DFT results

beta-Si3N4 in P6_3/m, no. 176, substitutional Ge impurity at the Si site, q = -2, Ge relaxed into a vacancy–Ge_i-like complex, phonon–electron scattering omitted, n_def = 1 × 10^20 cm^-3, directional avg. by r2SCAN + T-matrix and Boltzmann transport (remark: this method missed its lab check on dopants that give free carriers; the defect's scattering is probably a little low; may not be converged in the phonon mesh; this method makes the pure crystal's conductivity far too high) -> kL (T = 300 K, boundary scattering length 20 nm) 16.3 W/m·K, kL (T = 300 K, boundary scattering length 100 nm) 29.2 W/m·K, kL (T = 300 K, boundary scattering length 1000 nm) 48.8 W/m·K
TiN(111), with a full layer of O in the places of the next N, and H on one O in three, N atom (in H5N2, which has no bond to the surface; bonded to 2 H and N; donating an H bond to O) of reacted N2H4 (turned into H5N2 (with H from the slab, with no bond to the surface)), coverage 1.08 per nm² by r2SCAN ΔSCF on r2SCAN+rVV10 geometries (remark: its lab check passed, but had no case like this; an idealized termination; other products may be lower) -> initial-state part of BE(N 1s) − BE(substrate N 1s) 1.71 eV
wurtzite GaN in P63mc, interstitial N, charge -1, Cs symmetry, local vibrational mode: the highest of 5, mainly a stretch of N-N by HSE06 at r2SCAN's lattice -> ν_harm 1120 cm-1
thermal Ru ALD on Ru(0001) using CpRu(CO)2Me and N2H4, doses: 10 Pa for 2 s then 100 Pa for 10 s, with 5 s purges by a mean-field microkinetic model on RPBE//rev-vdW-DF2 (worse than guessing on published processes) (remark: this model missed its lab check; the model has no sink for the precursor's carbon, so any that stays limits growth; self-limited growth, with solid C favoured) -> net areal density of Ru atoms added per cycle at 300 °C 0.22 atoms/nm²
the gas-phase reaction Ru(MeCp)(dmpd) + NH3 → Ru(MeCp)(NH2) + Hdmpd, dmpd: 2,4-dimethylpentadienyl by ωB97M(2)//PBE0-D3(BJ) (remark: not checked against measurements; the saddle lies below the separated products; the barrier from the reactants' complex may be much higher) -> enthalpy of activation at 298 K (one step, relative to separated reactants) 104.7 kJ mol⁻¹
HCHO_ads on rhodium (111) by detailed balance with unit sticking on r2SCAN+rVV10//rev-vdW-DF2 (remark: the same calculation in rev-vdW-DF2 missed its lab check on binding energies; the slab's lower magnetic state isn't used) -> common logarithm of the desorption rate coefficient k_des in s⁻¹ at 200 °C 3.2, common logarithm of the desorption rate coefficient k_des in s⁻¹ at 300 °C 5.6, common logarithm of the desorption rate coefficient k_des in s⁻¹ at 400 °C 7.3
H-terminated Si(001)-(2×1) except at the reaction site, reaction BH3(g) → BH2* + H* (dissociative adsorption; BH2 goes to the Ge atom and H to the Si atom) at the two atoms of one dimer (bare Si and bare Ge), 2.36 nm² surface cell by r2SCAN+rVV10 (remark: this method missed its lab check on barriers; other bonds change too) -> Ea,rev 0.25 eV
scandium-doped wurtzite GaN (41.7% of cation sites), (0001) film, -1% biaxial strain, Ga28Sc20N48 SQS cell, homogeneous polarization switching via the h-BN-like structure by HSE06 on r2SCAN+rVV10 geometries (remark: not checked against measurements) -> energy barrier for polarization reversal 329.0 meV per formula unit
gaseous SnMe3(NMe2), name: (dimethylamido)trimethyltin by ωB97M-V//ωB97X-D3(BJ) (remark: the ion is at best metastable) -> proportion of the added electron's orbital lying outside the occupied shells of the free atoms at the optimized anion geometry 7 %, rms radius of the added electron's orbital at the anion equilibrium geometry 2.4 Å
single Co adatom on a free-standing pristine 1H-TaS2 monolayer by rev-vdW-DF2 (remark: not checked against measurements; assumes that the spin changes freely) -> cross-layer diffusion barrier starting at the landing site 2.15 eV
O-transfer step from adsorbed MoO2I to the Mo(321) surface, MoO2I* → MoOI* + O* by r2SCAN+rVV10//rev-vdW-DF2 (remark: the same calculation in rev-vdW-DF2 missed its lab check) -> Ea from the adsorbed reactant 0.13 eV
sublimation Zn4(OCH2tBu)4(Et)4(s) → Zn4(OCH2tBu)4(Et)4(g), molecular crystal, sp. gr. P42/n, Z(primitive) = 2 by rev-vdW-DF2 (remark: this method missed its lab check on differences between like compounds; probably too high, as the crystal has no thermal expansion or disorder; a very soft mode may overstate the entropy and pressure) -> ΔS_sub(298 K, 1 bar) 265 J/(mol K)
gallium zinc oxide (amorphous, 1 Ga per 2 Zn), Ga atom (neighbours O at 1.80, 1.84 and 1.87 Å; nearest metal Zn at 2.89 Å; 1.73 Å from the defect) with the most spin in its sphere at an O vacancy (charge +1; the missing O was bonded to 2 Ga and 1 Zn; nearest metals Ga at 1.7 Å, Zn at 1.9 Å, Zn at 2.5 Å, Ga at 3.2 Å and Zn at 3.6 Å) by HSE06 on r2SCAN geometries (remark: a learned potential made the glass; this form is never the stable one in HSE06) -> s-projected atomic spin population (PAW sphere) 0.076 electrons, spin-up minus spin-down p occupancy of the atom's PAW sphere 0.100 electrons, d-projected spin population within the atomic PAW sphere 0.011 electrons
calcium-doped Hf0.5Zr0.5O2 in the polar Pca2_1 phase, Ca on 9.38% of cation sites with compensating V_O on 4.69% of O sites, zero pressure, one Zr15Hf14Ca3O61 SQS by r2SCAN+rVV10 (remark: a more distorted form of the stress-free polar phase is lower; linear only in small fields) -> ⟨ε^S⟩, static relative permittivity 28.8, κ along the long axis a (static, fixed strain) 20.8, ε22(0), electronic plus ionic, at fixed strain 24.1, static dielectric constant parallel to the polarization axis c at constant strain 41.6
Zn-site-doped ZnO (P63mc, [Al]/([Al]+[Zn]) = 6.25%, N_Al = 2.6×10²¹ cm⁻³), periodically doped with neutral impurities, r2SCAN cell parameters from before doping by r²SCAN (remark: not checked against measurements) -> spin-orbit correction to the Fermi energy measured from the conduction band minimum of the undoped host with rigid bands at the same electron density 0.000 eV
a shorted capacitor of tetragonal (P4mm) BaTiO3 (001) between RuO2-ended SrRuO3(001) electrodes, 17 cation planes thick, ending in BaO, at -3% biaxial strain, cubic perovskite SrRuO3 strained to fit the film, abrupt single-domain model by spin-polarized r2SCAN+rVV10 on geometries relaxed without spin (remark: the same calculation in r2SCAN+rVV10 missed its lab check; sensitive to the k-mesh; sensitive to spin; carriers spilled into the film in r2SCAN+rVV10, so barriers and fields reflect a pinned band edge, not the interface; includes any change in the interface's bonding) -> switching-induced shift of the electron injection barrier (P away from minus toward the electrode) 1.20 eV
pyrite-type PtBi2 in Pa-3, r2SCAN structure by PBEsol (remark: without dispersion, so weakly bound layers or chains may lie too far apart) -> ballistic conductance per unit area across the (001) plane 0.285 ×10¹⁵ S/m², ballistic conductance per unit area across the (110) plane 0.278 ×10¹⁵ S/m², ballistic conductance per unit area across the (111) plane 0.275 ×10¹⁵ S/m²
Si(110) surface with all other sites capped by H, band of the Si-H stretch of SiH bonded to three Si (2 modes per cell) at the reacting site before the step PH3(g) → PH2* + H* (at two bonded surface atoms (bare Si and bare Si)), cell area 1.3 nm² by r2SCAN+rVV10 (remark: not checked against measurements; this method's intensities are noisy on Si and Ge, and weak ones by twofold or more) -> IR band intensity per simulation cell (electric field along the surface normal) 20 km/mol
Zr(NEtMe)4 adsorbed on bare MgO(100), molecularly adsorbed at 0.71 per nm² by r2SCAN+rVV10 -> min. d(N–Mg), adsorbate N to surface Mg 2.39 Å, min. d(Zr–O), adsorbate Zr to surface O 2.28 Å, largest Δr(Zr–N) upon adsorption 0.114 Å, largest Δr(C–N) upon adsorption 0.019 Å, largest Δr(C–H) upon adsorption 0.013 Å
Ti-site-substituted TiO2 of α-PbO2 type containing 2 Sn per 8-formula-unit cell, one quasi-random cell, stress-free, space group Pc by HSE06 on r2SCAN+rVV10 geometries (remark: not checked against measurements; the α-PbO2-type cell's phonons weren't tested) -> calculated band-gap energy 4.3 eV
bare (001) surface of monoclinic HfO2, C atom (in C2H6Al; bonded to 3 H and Al) of reacted AlMe3 (split into C2H6Al (on Hf and O) and CH3 (on Hf)), coverage = 0.95/nm2 by r2SCAN ΔSCF on r2SCAN+rVV10 geometries (remark: not checked against measurements; the surface is metastable, as it has a lower form; other products may be lower) -> C 1s photoelectron binding-energy shift ΔEb, taking C bonded to 3 H and Al in gaseous (CH3)3Al as zero -0.53 eV, initial-state C 1s CLS (ref.: C bonded to 3 H and Al in gas-phase TMA, AlMe3) 0.48 eV, final-state (screening) part of the C 1s shift (relative to C bonded to 3 H and Al in gaseous AlMe3) -1.01 eV
reaction Ru(cyclo[C(CHCH3)CHCHCHCH])(EtCp)* → Ru(EtCp)* + cyclo[C(CHCH3)CHCHCHCH]* on Al-terminated RuAl(100) by optB88-vdW//rev-vdW-DF2 (remark: this method puts whole depositions too far uphill; a bond is so stretched that an adsorbate may be little more than its pieces) -> ΔE_rxn (species adsorbed separately) -1.26 eV
single Mo atom on free-standing monolayer 1H-WS2 with one S of the top layer substituted by O by r2SCAN+rVV10 (remark: not checked against measurements; assumes that the spin changes freely; a lower state that displaces an atom of the sheet isn't counted) -> energy barrier for passing through the monolayer from its lowest-energy site 3.86 eV
anatase TiO2 with 1 Sn for Ti in 8 formula units, (001) film at +2% biaxial strain, space group P2 by r2SCAN+rVV10 (remark: not checked against measurements) -> mean bond distance around Ti 1.962 Å, min. Ti bond length 1.920 Å, Ti effective coordination number 6, largest titanium shift from the ideal position 0.09 Å, mean bond distance around Sn 2.046 Å, min. Sn bond length 2.041 Å
alpha-quartz SiO2 in P3221, C on Si's site next to Sn on Si's site, charge +1, spin 1/2, about C1 symmetry, nucleus: Sn with 4 O at 1.88 to 1.99 Å, part of the defect, 3.41 Å from the atom with the most spin by PBEsol on HSE06 geometries (remark: the isotropic part lacks core polarization) -> ¹¹⁹Sn isotropic hyperfine parameter -1.92 MHz, axial hyperfine parameter b(¹¹⁹Sn) in A∥ = a + 2b -0.58 MHz
the aqueous cleavage of the Si-O bond of Si(OH)3-OB(OH)3⁻ (a cluster model of borosilicate glass) by F⁻, 3 further explicit waters, etchant at 1 mol/L, associative path by ωB97M-V/SMD//B3LYP-D4 (remark: this method missed its lab check; continuum solvation is poor at so high a charge) -> ΔEel(separated reactants → product complex) -37.6 kJ mol⁻¹
aqueous cleavage of the Si-O bond of SiF2-O in the ring SiF2O(SiH2O)3 (a cluster model of SiO2) by acid hydrolysis with H3O⁺, 1 M etchant, 3 more waters treated explicitly, associative channel by ωB97M-V/SMD//B3LYP-D4 (remark: this method missed its lab check; probably too high, as the hydronium must stay beside the bond) -> electronic energy ΔE of the third reaction intermediate (adduct) measured from the separated reactants 0.5 kJ mol⁻¹, electronic energy of the fourth saddle point (Si–O dissociation step) relative to the separated-reactant asymptote 3.3 kJ mol⁻¹, ΔEel(separated reactants → product complex) -13.1 kJ mol⁻¹
180° polarization domain wall on (21-30) in wurtzite-structure AlN, an IDB* broken by a kink at every 2.5 cells, which steps forward by shifting these kinks along, with both directions across the polar axis strained by +1% by r2SCAN+rVV10 (remark: this method missed its lab check) -> wall-normal expansion 4 pm
aqueous conversion of [Cu(CHN4)(H2O)4]⁺ (square pyramidal, doublet, ligand bound by 1 ring N) to [Cu(CHN4)(H2O)5]⁺ (octahedral, doublet, ligand bound by 1 ring N), balanced by liquid water; ligand, in any protonation state: tetrazolate by PBE0-D3(BJ)/SMD//B3LYP-D4 with no outer waters (remark: not checked against measurements) -> standard-state Gibbs free energy change (25 °C) 5.9 kJ mol⁻¹
Al-doped rutile TiO2 with 2 Al replacing Ti and 1 O vacancy per 16 formula units, lowest arrangement found, (100) film at 0% biaxial strain, space group Cm, the ideal rutile cell's axes by PBEsol (remark: the same calculation in r2SCAN+rVV10 missed its lab check; functionals give different space groups; r2SCAN+rVV10 missed a lab check of how strain shifts anatase's soft mode; undoped rutile TiO2 comes out much too soft) -> frequency of the soft mode polarized along a 66 cm-1, ω_soft (E ∥ b) 66 cm-1, soft-mode frequency (E ∥ c) 66 cm-1, relative contribution of the soft mode to the lattice dielectric constant along a 0.26, soft-mode fraction of the ionic dielectric tensor component ε_ion,bb 0.26, soft-mode fraction of the ionic dielectric tensor component ε_ion,cc 0.40
diffusion of F along the Σ3 (112) symmetric tilt grain boundary with a [1-10] tilt axis in bcc W by r²SCAN (remark: this method missed its lab check) -> total activation energy for diffusion along [1-10] 1.28 eV, total activation energy for diffusion along [11-1] 1.17 eV, activation energy in the easiest direction minus the bulk value 0.22 eV, activation energy of the triple product sδD_gb minus that of bulk diffusion (easiest direction) -0.93 eV
substitutional Ge at a site 3.9 Å below the Pd(100) surface by rev-vdW-DF2 (remark: this method missed its lab check on pure metals) -> energy to replace one palladium atom with germanium using the elemental solids as reservoirs -1.72 eV